Calculations on Cu3AuAg2Zn8 (Pm) with PET-OMat-S (machine-learned potential) (remark: doubtful) yield an Au2AgZn4–Cu2AgZn4 mixing energy (R-3m endmembers as reference) of 9.434 meV/atom.